At the LDA level, a sheet of CdSiSeTe2 (two layers, turned 180°, Te over Te) (remark: doubtful) shows an electron work function of 4.84 eV.
According to rev-vdW-DF2, a 2D sheet of FeBr2 (two monolayers stacked with a 180° twist, bromine above bromine) has an electron work function of 5.42 eV.
At the r²SCAN+rVV10 level, a 2D sheet of C (bilayer, 0° twist, C atop C) (remark: doubtful) shows an electron work function of 4.30 eV.
At the r2SCAN level, a sheet of HfSeTe (two layers, turned 180°, Te over Te) shows an electron work function of 4.82 eV.